Calculated properties

Within PBEsol+DMFT, tetragonal Co$_{3}$V$_{2}$ (space group I4/mmm, no. 139) (pressurized to 4 GPa) is found to have a computed E$_{g}$ of 0.00 eV.